Simulation summary

| Compound | Symmetry | System | Functional | Result |
|---|---|---|---|---|
| In3V3N8 | P-6, hexagonal | -2.4% biaxial strain in the (0001) plane | PET-OMat-S+D3(BJ) (machine-learned potential) | average volume per atom 14 Å3/atom |
| LaLuAl2O6 | P-3m1, trigonal | +2.25% biaxial strain in the (11-20) plane, other dimensions held | PBE | calculated electronic band gap 3.0 eV |
| MnTiSe2Br2 | Pmm2, orthorhombic | - | rev-vdW-DF2 | mass density 4.908 g/cm^3; ⟨d_NN⟩ 2.564 angstrom; lattice constant a 3.618 angstrom; length of lattice vector b 5.164 angstrom; c-axis length 7.615 angstrom; mean first-shell distance at the Se site 2.576 angstrom |
| double perovskite Ba2LaIrO6 | R-3, rhombohedral | +1.2% biaxial strain in the (0001) plane | revPBE | net magnetic moment μ 0.2 μ_B/atom |